formula & system & method & internuclear distance of the Ti–Cl bond [Å] & shortest titanium–hydroxide bond length [Å] & longest Ti–OH bond [Å] & minimum Ti–O(H2O) bond distance [Å] & maximum Ti–O(water) bond length [Å] \\
\hline
[TiCl(OH)₃(H₂O)₂] (solvent: water) & six-coordinate, distorted octahedral, singlet spin state & B3LYP-D4/C-PCM with no outer waters & 2.447 & 1.827 & 1.840 & 2.251 & 2.283 \\